First-principles data

Formula & System & Theory & Remark & ¹⁷O isotropic hyperfine coupling constant [MHz] & Principal ¹⁷O HFCC (smallest in magnitude) [MHz] & ¹⁷O hyperfine tensor eigenvalue of second-largest magnitude [MHz] & Largest-magnitude principal component of the oxygen-17 hyperfine interaction [MHz] \\
\hline
InGaZnO4 (amorphous, low density, 5.24 g/cm³) & O atom (neighbours Ga at 1.85 Å (which has 3 O), Ga at 1.91 Å (4 O), In at 2.40 Å (5 O); 2.74 Å from the defect) at an O vacancy holding one H (charge 0; as H on metal; the missing O was bonded to 2 Ga and 1 Zn; nearest metals Ga at 1.7 Å, Ga at 1.8 Å, Zn at 3.1 Å, Zn at 3.4 Å and In at 3.8 Å) & LAK on r2SCAN geometries & not checked against measurements; a learned potential made the glass; this form is never the stable one in HSE06 & -51.3 & -38.6 & -38.8 & -76.5 \\